crystal	case	method	remark	energy relative to the bulk rutile (P42/mnm) phase without strain [meV per cation]	energy of the equally strained crystal that it was cut from relative to the bulk rutile (P42/mnm) phase without strain [meV per cation]
free-standing TiO2 in the rutile structure (P42/mnm, (110) slab, thickness = 4 cation layers)	at +2% biaxial strain, bare	PBEsol on r2SCAN+rVV10 geometries	not checked against measurements; these methods wrongly put other TiO2 phases below rutile	217.6	50.3